Simulation summary

| Crystal | Case | Functional | Remark | ¹⁷O quadrupole coupling constant (C_Q) [MHz] | Electric field gradient asymmetry parameter |
|---|---|---|---|---|---|
| am-InGaZnO4 | O atom (bonded to 1 In, 1 Ga and 2 Zn; 2.52 Å from the defect) at an O vacancy (charge 0; the missing O was bonded to 3 In and 1 Zn; nearest metals In at 1.3 Å, In at 2.1 Å, Zn at 2.2 Å, In at 2.9 Å and Ga at 3.0 Å) | DFT-r2SCAN | such values missed their lab check; a learned potential made the glass | -2.19 | 0.84 |